Computed values

BiNbSe (C2/m, no. 12) by r2SCAN meta-GGA → mean interband ε2 from 800 to 2500 nm 18
SrMg2PtZn (I4mm, no. 107) by r2SCAN meta-GGA → mean interband ε2 from 800 to 2500 nm 42
LiBa2Ag3Sb4 (P-4m2) by r2SCAN+rVV10 → mean interband ε2 from 800 to 2500 nm 9.9
Nd2Ir3Ge5 (Ibam, no. 72) by r2SCAN meta-GGA → mean interband ε2 from 800 to 2500 nm 27
Ta2FeB2 (Cmmm, no. 65) by r2SCAN meta-GGA → mean interband ε2 from 800 to 2500 nm 44
Mg2RuIn (Imm2, no. 44) by r2SCAN meta-GGA → mean interband ε2 from 800 to 2500 nm 10
La3Mo2N6 (I4/mmm, no. 139) by r2SCAN meta-GGA → mean interband ε2 from 800 to 2500 nm 14
Sc2TiSnC (P4/mmm, no. 123) by r2SCAN meta-GGA → mean interband ε2 from 800 to 2500 nm 13